## corundum (alumina), Au-on-Al substitution, charge 0, spin 1, about C3 symmetry, nucleus: Al with 6 O at 1.86 to 2.00 Å, 2.74 Å from the atom with the most spin
HSE06 results
remark: the isotropic part lacks core polarization
principal ²⁷Al hyperfine coupling of smallest magnitude: -3.39 MHz
intermediate-magnitude principal value of the ²⁷Al hyperfine tensor: -4.86 MHz
largest-magnitude principal value of the ²⁷Al hyperfine tensor: -4.86 MHz

## wurtzite aluminum nitride, vacancy–Li complex (V_N–Li_Al), charge +2, spin 1/2, about Cs symmetry, nucleus: Al with 4 N at 1.86 to 1.90 Å, 1.9 Å from the atom with the most spin, mean of 2 alike
HSE06 results
remark: the isotropic part lacks core polarization
principal ²⁷Al hyperfine coupling of smallest magnitude: -24.1 MHz
intermediate-magnitude principal value of the ²⁷Al hyperfine tensor: -26.7 MHz
largest-magnitude principal value of the ²⁷Al hyperfine tensor: -27.7 MHz